DFT results

With PBE, we obtain for an As dopant on a Te site (As_Te) in InBTeF4 (F-43m, #216) (1 out of 4) an a of 7.708 angstrom, a mean dopant–neighbour distance over the 20 closest atoms of 3.153 angstrom and a volume change per atom of -0.588 %.